Calculated properties

With DFT (r2SCAN), we obtain for a (100) slab of SrAu5Zn (film thickness ~11 Å) (remark: doubtful) a mean density of states in a window of roughly ±0.2 eV centred on EF of 0.283 states/eV per atom.

With DFT (r2SCAN), we obtain for the (100) surface of Ir3RhIn4 in I4/mmm (6.9 Å film) a mean density of states in a window of roughly ±0.2 eV centred on EF of 0.573 states/eV per atom.

With vdW-DF3-opt1, we obtain for a (10-11)-oriented Ti4In3 surface in P63/m, #176 (thickness t = 7.8 Å) a mean density of states in a window of roughly ±0.2 eV centred on EF of 1.275 states/eV per atom.

Calculations on a (100)-oriented HfGe2BiO8 surface in I-4m2, #119 (thickness t = 10.2 Å) with DFT (r2SCAN) yield a mean density of states in a window of roughly ±0.2 eV centred on EF of 0.199 states/eV per atom.

Calculations on a (110)-oriented LuZn2 surface in Imma, #74 (thickness t = 3.7 Å) with HISS (remark: doubtful) yield a mean density of states in a window of roughly ±0.2 eV centred on EF of 0.687 states/eV per atom.

With DFT (LDA), we obtain for the (110) surface of NiCu4 in I4/m (7.9 Å film) a mean density of states in a window of roughly ±0.2 eV centred on EF of 0.484 states/eV per atom.

Calculations on the (11-20) surface of CaYTeSe in R3m (8.4 Å film) with DFT (PBEsol) yield a mean density of states in a window of roughly ±0.2 eV centred on EF of 0.543 states/eV per atom.

Calculations on a (101)-oriented Co2CuAl3 surface in P4/mmm, #123 (thickness t = 8.1 Å) with hybrid DFT (HSE06) (remark: doubtful: the cells may be in different spin or electronic states, so their differences needn't come from the stated change) yield a mean density of states in a window of roughly ±0.2 eV centred on EF of 0.245 states/eV per atom.

Calculations on a (010)-oriented Sc6Se5S surface in C2/m, #12 (thickness t = 17.1 Å) with hybrid DFT (HSE06) yield a mean density of states in a window of roughly ±0.2 eV centred on EF of 0.141 states/eV per atom.

With OFR2, we obtain for a (101)-oriented AuAgIn4 surface in P4/mmm, #123 (thickness t = 15.1 Å) a mean density of states in a window of roughly ±0.2 eV centred on EF of 0.436 states/eV per atom.

Calculations on a (001)-oriented In2Al surface in C2/c, #15 (thickness t = 6.7 Å) with DFT (PBEsol) yield a mean density of states in a window of roughly ±0.2 eV centred on EF of 0.459 states/eV per atom.

With DFT (PBEsol), we obtain for a (110)-oriented Ti4RuCoCu2 surface in P4mm, #99 (thickness t = 6.5 Å) a mean density of states in a window of roughly ±0.2 eV centred on EF of 0.986 states/eV per atom, a spin polarization ratio near the Fermi energy of -4.31 % and a maximum site-projected spin moment of 0.492 μB.

With r2SCAN+D3(BJ), we obtain for a (100)-oriented LaAgSb2 surface in P4/nmm, #129 (thickness t = 8.8 Å) (remark: doubtful) a mean density of states in a window of roughly ±0.2 eV centred on EF of 0.179 states/eV per atom.

Calculations on Y4CTe2 in C2/m, #12 with hybrid DFT (HSE06) (remark: doubtful: the average over energy may be far from the value at the Fermi level itself, and can even change the other way) yield a mean density of states in a window of roughly ±0.2 eV centred on EF of 0.359 states/eV per atom.

Calculations on a (110)-oriented Ti2Ag5 surface in I4/mmm, #139 (thickness t = 4.1 Å) with WC yield a mean density of states in a window of roughly ±0.2 eV centred on EF of 0.837 states/eV per atom.

With r2SCAN+D3(BJ)-ATM, we obtain for a (110)-oriented Sr2Ca2In2N surface in I41/amd, #141 (thickness t = 5.5 Å) a mean density of states in a window of roughly ±0.2 eV centred on EF of 0.774 states/eV per atom.

Calculations on a (11-20)-oriented LaAuSi surface in P-6m2, #187 (thickness t = 10.8 Å) with DFT (r2SCAN) yield a mean density of states in a window of roughly ±0.2 eV centred on EF of 0.591 states/eV per atom.

Calculations on a (001)-oriented pyrite-type PdSe2 surface (thickness t = 6.2 Å) with DFT (PBEsol) (remark: doubtful) yield a mean density of states in a window of roughly ±0.2 eV centred on EF of 0.283 states/eV per atom.

Calculations on a (11-20)-oriented Sc2TeS surface in R3m, #160 (thickness t = 5.6 Å) with v2-sregTM yield a mean density of states in a window of roughly ±0.2 eV centred on EF of 0.699 states/eV per atom.

With DFT (PBEsol), we obtain for a (110)-oriented YAlC surface in Cmcm, #63 (thickness t = 6.5 Å) a mean density of states in a window of roughly ±0.2 eV centred on EF of 0.400 states/eV per atom.

Calculations on the (100) surface of NbNiSi in P4/nmm (7.1 Å film) with r2SCAN+rVV10 yield a mean density of states in a window of roughly ±0.2 eV centred on EF of 0.903 states/eV per atom.

With hybrid DFT (HSE06), we obtain for a (010)-oriented CaYRhGa surface in Amm2, #38 (thickness t = 6.0 Å) a mean density of states in a window of roughly ±0.2 eV centred on EF of 0.704 states/eV per atom.

Calculations on the (100) surface of BaZn2Si2 in I4/mmm (6.7 Å film) with PBEsol+D3 yield a mean density of states in a window of roughly ±0.2 eV centred on EF of 0.420 states/eV per atom.

Calculations on a (11-20) slab of CaAuAs (~11 Å thick, indexed on the ordered crystal's axes) with hybrid DFT (HSE06) yield a mean density of states in a window of roughly ±0.2 eV centred on EF of 0.204 states/eV per atom.